DFT results

Al8As7Sb (space group Pm), +2% biaxial strain in the (001) plane, other dimensions held | GGA-PBEsol | mean nearest-neighbour (NN) spacing 2.500 Å | shortest Sb nearest-neighbour distance 2.625 Å | largest Sb–ligand distance in the first coordination shell 2.668 Å
SrCaRu2O6 (space group Amm2), +1.6% uniaxial strain along [001], other dimensions held | GGA-PBEsol | mean nearest-neighbour (NN) spacing 2.075 Å | shortest O nearest-neighbour distance 1.940 Å | largest O–ligand distance in the first coordination shell 2.034 Å
tantalum niobium nitride Ta2NbN3 (space group P-62m, No. 189), applied [1-100]–[11-20] shear of +1.5% | GGA-PBEsol | mean nearest-neighbour (NN) spacing 2.080 Å | shortest N nearest-neighbour distance 2.041 Å | largest N–ligand distance in the first coordination shell 2.157 Å
MgCuAl2 (space group Cmcm), +1.5% shear strain between [100] and [010] | GGA-PBE | mean nearest-neighbour (NN) spacing 2.547 Å | shortest Al nearest-neighbour distance 2.513 Å | largest Al–ligand distance in the first coordination shell 3.149 Å
Hf2TiNbN4 (space group Cmmm), +1% biaxial strain in the (001) plane, other dimensions held | GGA-PBEsol | mean nearest-neighbour (NN) spacing 2.193 Å | shortest N nearest-neighbour distance 2.169 Å | largest N–ligand distance in the first coordination shell 2.268 Å
molybdenum tin selenide MoSnSe4, freestanding sheet | GGA-PBEsol | mean nearest-neighbour (NN) spacing 2.554 Å | vertical height h between the lowest and highest atoms 3.125 Å | a-axis lattice constant 3.448 Å | lattice parameter b 6.810 Å | average distance from the Mo site to its 6 nearest neighbors 2.532 Å
monoclinic B3Ni4, (001) plane strained biaxially by +2%, remaining dimensions unchanged | DFT-LDA | mean nearest-neighbour (NN) spacing 1.974 Å | shortest Ni nearest-neighbour distance 2.031 Å | largest Ni–ligand distance in the first coordination shell 2.209 Å
zeta-Mn2N (space group Pbcn, No. 60), +2.4% strain along the [001] axis, no transverse cell relaxation | GGA-PBE | mean nearest-neighbour (NN) spacing 1.934 Å | shortest Mn nearest-neighbour distance 1.934 Å | largest Mn–ligand distance in the first coordination shell 1.971 Å
cobalt rhodium oxide CoRh2O4 (space group Fd-3m, No. 227), (001) plane strained biaxially by +2%, remaining dimensions unchanged | r²SCAN | mean nearest-neighbour (NN) spacing 2.029 Å | shortest O nearest-neighbour distance 2.014 Å | largest O–ligand distance in the first coordination shell 2.075 Å
GeSiW (space group I4mm, No. 107), (100) plane strained biaxially by +2.25%, remaining dimensions unchanged | GGA-PBEsol | mean nearest-neighbour (NN) spacing 2.663 Å | shortest W nearest-neighbour distance 2.659 Å | largest W–ligand distance in the first coordination shell 2.814 Å
iron cobalt boride FeCoB (space group Fmmm, No. 69), (100) plane strained biaxially by +1.6%, remaining dimensions unchanged | GGA-PBEsol | mean nearest-neighbour (NN) spacing 2.123 Å | shortest Co nearest-neighbour distance 2.135 Å | largest Co–ligand distance in the first coordination shell 2.699 Å
Fe3PtS2Si (space group R-3m, No. 166), lattice fixed to that of PtCo3SiS2 | GGA-PBEsol | mean nearest-neighbour (NN) spacing 2.281 Å | average distance from the Fe site to its 2 nearest neighbors 2.180 Å
LaNbO8Si2 (space group I-4m2, No. 119), lattice fixed to that of YSi2NbO8 | r²SCAN | mean nearest-neighbour (NN) spacing 1.706 Å | average distance from the La site to its 8 nearest neighbors 2.341 Å
BaZnOS (space group Cmcm), -3% uniaxial strain along [100], other dimensions held | r²SCAN | mean nearest-neighbour (NN) spacing 2.267 Å | shortest S nearest-neighbour distance 2.288 Å | largest S–ligand distance in the first coordination shell 2.288 Å
tungsten lead oxide WPbO4 (space group Pnna, No. 52), lattice fixed to that of WSnO4 | GGA-PBEsol | mean nearest-neighbour (NN) spacing 1.921 Å | average distance from the Pb site to its 4 nearest neighbors 2.373 Å
ordered Al0.5In0.5N (space group R-3m, No. 166), +2.25% strain along the [0001] axis, no transverse cell relaxation | DFT-LDA | mean nearest-neighbour (NN) spacing 2.139 Å | shortest Al nearest-neighbour distance 2.088 Å | largest Al–ligand distance in the first coordination shell 2.088 Å
Al2CS (space group R3m, No. 160), (0001) plane strained biaxially by -3%, remaining dimensions unchanged | GGA-PBE | mean nearest-neighbour (NN) spacing 2.015 Å | shortest C nearest-neighbour distance 1.899 Å | largest C–ligand distance in the first coordination shell 1.972 Å
delta-MoN (space group P63mc, No. 186), (0001) plane strained biaxially by +2%, remaining dimensions unchanged | GGA-PBEsol | mean nearest-neighbour (NN) spacing 2.146 Å | shortest Mo nearest-neighbour distance 2.133 Å | largest Mo–ligand distance in the first coordination shell 2.231 Å
A15 GeV3, +3% strain along the [111] axis, no transverse cell relaxation | r²SCAN | mean nearest-neighbour (NN) spacing 2.464 Å | shortest V nearest-neighbour distance 2.394 Å | largest V–ligand distance in the first coordination shell 2.996 Å
ordered W0.5Mo0.5N (space group Pmm2, No. 25), -3.6% strain along the [001] axis, no transverse cell relaxation | GGA-PBEsol | mean nearest-neighbour (NN) spacing 2.140 Å | shortest W nearest-neighbour distance 2.121 Å | largest W–ligand distance in the first coordination shell 2.162 Å
titanium molybdenum nitride TiMoN2 (space group Pmm2, No. 25), lattice fixed to that of CrMoN2 | GGA-PBEsol | mean nearest-neighbour (NN) spacing 2.079 Å | average distance from the Ti site to its 6 nearest neighbors 2.080 Å
ordered InP0.5As0.5 (space group Pmn21, No. 31), applied [010]–[001] shear of +2.25% | r²SCAN | mean nearest-neighbour (NN) spacing 2.579 Å | shortest In nearest-neighbour distance 2.554 Å | largest In–ligand distance in the first coordination shell 2.645 Å
ordered Ga0.8Al0.2N (space group I-4m2, No. 119), (100) plane strained biaxially by +1.5%, remaining dimensions unchanged | GGA-PBE | mean nearest-neighbour (NN) spacing 1.967 Å | shortest N nearest-neighbour distance 1.926 Å | largest N–ligand distance in the first coordination shell 1.998 Å
AsFe2I (space group P-6m2, No. 187), lattice fixed to that of Fe2AsBr | GGA-PBEsol | mean nearest-neighbour (NN) spacing 2.411 Å | average distance from the I site to its 6 nearest neighbors 2.741 Å
Hg2SSe (space group P3m1), +3% biaxial strain in the (0001) plane, other dimensions held | GGA-PBEsol | mean nearest-neighbour (NN) spacing 2.628 Å | shortest Se nearest-neighbour distance 2.688 Å | largest Se–ligand distance in the first coordination shell 2.713 Å
Cu3PS2Se2 (space group C2, No. 5), applied [100]–[010] shear of +2.25% | GGA-PBEsol | mean nearest-neighbour (NN) spacing 2.205 Å | shortest Se nearest-neighbour distance 2.274 Å | largest Se–ligand distance in the first coordination shell 2.423 Å
vacancy-ordered double perovskite Rb2PtCl6 (space group Fm-3m), on the lattice of Cs2PtCl6 | GGA-PBEsol | mean nearest-neighbour (NN) spacing 2.609 Å | average distance from the Rb site to its 12 nearest neighbors 3.612 Å
gadolinium oxide Gd2O3 (space group P-3m1, No. 164), lattice fixed to that of Y2O3 | DFT-LDA | mean nearest-neighbour (NN) spacing 2.246 Å | average distance from the Gd site to its 7 nearest neighbors 2.336 Å
RuCo4Cu (space group C2/m), +2.4% uniaxial strain along [100], other dimensions held | GGA-PBE | mean nearest-neighbour (NN) spacing 2.503 Å | shortest Ru nearest-neighbour distance 2.552 Å | largest Ru–ligand distance in the first coordination shell 2.591 Å
niobium rhenium sulfide NbReS4, freestanding sheet | GGA-PBE | mean nearest-neighbour (NN) spacing 2.411 Å | vertical height h between the lowest and highest atoms 3.196 Å | a-axis lattice constant 3.209 Å | lattice parameter b 5.561 Å | average distance from the Nb site to its 6 nearest neighbors 2.459 Å
Mo2SeS3, sheet, -0.8% biaxial strain in its plane | DFT-LDA | mean nearest-neighbour (NN) spacing 2.388 Å | vertical height h between the lowest and highest atoms 3.272 Å | shortest Mo nearest-neighbour distance 2.364 Å | largest Mo–ligand distance in the first coordination shell 2.494 Å
Cd2SnS2Se (space group Imm2), on the lattice of Zn2SnS2Se | GGA-PBEsol | mean nearest-neighbour (NN) spacing 2.620 Å | average distance from the Cd site to its 6 nearest neighbors 2.655 Å